HfPt3Se8, 2D sheet; hybrid DFT (HSE06); electron affinity: 4.41 eV